CsFeGaF6 (No. 74)
functional: r²SCAN+U
magnetic moment per atom: 0.0 μ_B/atom

Rh2CrSb (No. 139)
functional: DFT-r2SCAN
DOS at E_F with SOC: 0.55 per eV per atom

HfNbBi (No. 12)
functional: DFT-r2SCAN
cell volume per atom: 24 Å3/atom

Tb2NiAs2 (P63/mmc)
functional: DFT-r2SCAN
interband contribution to ε_2 at 0.5 eV: 2.1
interband contribution to ε_2 at 0.75 eV: 8.3
interband contribution to ε_2 at 1 eV: 15
interband contribution to ε_2 at 1.25 eV: 25
interband contribution to ε_2 at 1.5 eV: 15
interband contribution to ε_2 at 2 eV: 10